Calculated properties

Within RPBE on r2SCAN+rVV10 geometries, a shorted capacitor of wurtzite Al0.67Sc0.33N (0001) on Pt(111) and under Pd(111) (8 cation planes thick, ordered alloy with zigzag chains of the rarer cation, fcc Pt and fcc Pd strained to fit the film, abrupt single-domain model, polarized away from the top interface) (remark: the same calculation in HSE06 missed its lab check) is found to have a conduction-band offset from the electrode Fermi level (P away from the interface) of 1.83 eV, an electron Schottky barrier height with polarization pointing toward the interface of 1.91 eV, a φBp at the interface where P points from the electrode into the film of 1.13 eV and a Schottky barrier for holes ΦBp (P toward the contact) of 1.04 eV. ferroelectric orthorhombic (Pca2_1) Hf0.5Zr0.5O2(111) sandwiched between short-circuited Pt(111) electrodes (6 cation planes thick, ordered alloy, fcc Pt strained to fit the film, abrupt single-domain model, polarization counted from cubic fluorite, with 1/2 O removed and 1/2 N added for each outermost cation at its top interface, polarized away from the top interface) was studied in RPBE on r2SCAN+rVV10 geometries (remark: the same calculation in HSE06 missed its lab check), where its conduction-band offset from the electrode Fermi level (P away from the interface) equals 1.84 eV, its electron Schottky barrier height with polarization pointing toward the interface equals 2.08 eV, its φBp at the interface where P points from the electrode into the film equals 2.30 eV and its Schottky barrier for holes ΦBp (P toward the contact) equals 2.06 eV. Within RPBE on r2SCAN+rVV10 geometries, ferroelectric orthorhombic (Pca2_1) Hf0.5Zr0.5O2(001) sandwiched between short-circuited Cu(001) electrodes (8 cation layers thick, ordered alloy, fcc Cu strained to match the film, abrupt interfaces, single domain, polarization relative to cubic fluorite) (remark: the same calculation in HSE06 missed its lab check) is found to have a conduction-band offset from the electrode Fermi level (P away from the interface) of 1.58 eV, an electron Schottky barrier height with polarization pointing toward the interface of 1.92 eV, a φBp at the interface where P points from the electrode into the film of 2.57 eV and a Schottky barrier for holes ΦBp (P toward the contact) of 2.23 eV. a zero-bias junction of FE Hf0.5Zr0.5O2(001) (Pca2_1) with O-terminated IrO2(100) on both sides (8 cation planes thick, ordered alloy, rutile IrO2 strained to fit the film, abrupt single-domain model, polarization counted from cubic fluorite, with 1/2 O added for each outermost cation at its top interface, polarized toward the top interface, reached by spontaneous reversal from the opposite polarity) was studied in LDA on r2SCAN+rVV10 geometries (remark: the same calculation in HSE06 missed its lab check), where its conduction-band offset from the electrode Fermi level (P away from the interface) equals 3.16 eV, its electron Schottky barrier height with polarization pointing toward the interface equals 2.23 eV, its φBp at the interface where P points from the electrode into the film equals 0.82 eV and its Schottky barrier for holes ΦBp (P toward the contact) equals 1.75 eV. a shorted capacitor of polar (Pca21) Hf0.5Zr0.5O2 (111) between Rh(111) electrodes (6 cation planes thick, ordered alloy, fcc Rh strained to fit the film, abrupt single-domain model, polarization counted from cubic fluorite, with 1/2 O added and 1/2 H added for each outermost cation at its top interface, polarized away from the top interface) was studied in RPBE on r2SCAN+rVV10 geometries (remark: the same calculation in HSE06 missed its lab check), where its conduction-band offset from the electrode Fermi level (P away from the interface) equals 2.05 eV, its electron Schottky barrier height with polarization pointing toward the interface equals 1.99 eV, its φBp at the interface where P points from the electrode into the film equals 2.10 eV and its Schottky barrier for holes ΦBp (P toward the contact) equals 2.16 eV. Within r2SCAN+rVV10, a shorted capacitor of tetragonal (P4mm) BaTiO3 (001) between Al(001) electrodes (16 cation planes thick, ending in TiO2 below and BaO above, fcc Al strained to fit the film, started as one domain, polarized away from the top interface) (remark: the same calculation in HSE06 missed its lab check; an electrode reconstructed; carriers spilled into the film in r2SCAN+rVV10, so barriers and fields reflect a pinned band edge, not the interface) is found to have a conduction-band offset from the electrode Fermi level (P away from the interface) of -0.41 eV, an electron Schottky barrier height with polarization pointing toward the interface of -0.12 eV, a φBp at the interface where P points from the electrode into the film of 2.63 eV and a Schottky barrier for holes ΦBp (P toward the contact) of 2.34 eV. a polar Pca2_1 ZrO2(001) slab between two RhAl(110) electrodes held at the same potential (8 cation layers thick, CsCl-type RhAl strained to match the film, abrupt interfaces, single domain, polarization referenced to cubic fluorite) was studied in LDA on r2SCAN+rVV10 geometries (remark: the same calculation in HSE06 missed its lab check), where its electron Schottky barrier height with polarization pointing toward the interface equals 1.73 eV. a zero-bias junction of FE Hf0.5Zr0.5O2(001) (Pca2_1) with O-terminated RuO2(100) on both sides (8 cation planes thick, ordered alloy, rutile RuO2 strained to fit the film, abrupt single-domain model, polarization counted from cubic fluorite, with 1/2 H added for each outermost cation at its top interface, polarized away from the top interface) was studied in RPBE on r2SCAN+rVV10 geometries (remark: the same calculation in HSE06 missed its lab check; sensitive to spin), where its conduction-band offset from the electrode Fermi level (P away from the interface) equals 2.78 eV, its electron Schottky barrier height with polarization pointing toward the interface equals 1.77 eV, its φBp at the interface where P points from the electrode into the film equals 1.36 eV and its Schottky barrier for holes ΦBp (P toward the contact) equals 2.37 eV.